r2SCAN gives tetragonal BaCaMgAu2 in I-4m2, no. 119 a near-Fermi-level density of states (DOS, window half-width ≈ 0.2 eV) of 0.605 states/eV per atom, a directionally averaged bare plasma frequency of 3.774 eV, an ab-plane unscreened plasma frequency of 3.813 eV, a bare c-axis plasma frequency ωp,c of 3.696 eV, a direction-averaged ρλ of 18.31 10⁻¹⁶ Ω m² and an in-plane ρλ product of 17.53 10⁻¹⁶ Ω m².

SOGGA gives tetragonal Li2TlGaTe4 in I-4, no. 82 (remark: doubtful) an electron effective mass of 0.47 m_0.